Computed values

Compound & Symmetry & System & Functional & Remark & Energy of formation [eV] \\
\hline
La2CuO4 & #64 & point defect V_Cu⁰, 28-atom cell, μi = μi(pure element) & AM05 & doubtful: it includes the strain energy of another functional's geometry & 1.15 \\
SnPtSSe3 & P3m1 & neutral Li interstitial, 24-atom cell, from the pure elements & r²SCAN & doubtful: it includes the strain energy of another functional's geometry & -1.22 \\
Ge3Si3N8 & C2 & neutral Ge vacancy (site 1 of 2), 28-atom cell, from the pure elements & optB88-vdW & doubtful: it includes the strain energy of another functional's geometry & 7.32 \\
NaPt2Se3 & #186 & point defect Na_Pt⁰ (6-fold site), 24-atom cell, μi = μi(pure element) & GGA-PBEsol & - & 1.66 \\
Al4As2SbP & #160 & point defect As_Al⁰ (next to 1 As and 3 Sb), 32-atom cell, μi = μi(pure element) & GGA-PBEsol & doubtful: it includes the strain energy of another functional's geometry & 1.49 \\
ordered Mg0.5Zn0.5Se & #166 & point defect V_Mg⁰, 28-atom cell, μi = μi(pure element) & GGA-PBEsol & - & 3.48 \\
In2GaAlO6 & #146 & point defect Ga_In⁰ (site 1 of 2), 40-atom cell, μi = μi(pure element) & r²SCAN & doubtful: it includes the strain energy of another functional's geometry & -0.15 \\
ordered Mg0.5Zn0.5O & #156 & point defect V_O⁰ (site 6 of 6), 36-atom cell, μi = μi(pure element) & GGA-PBEsol & - & 4.40 \\